We ran r²SCAN+rVV10 on Sb(0001) deposited on Li₂SiO₃(100) and found that its interlayer distance at the interface is 3.12 Å.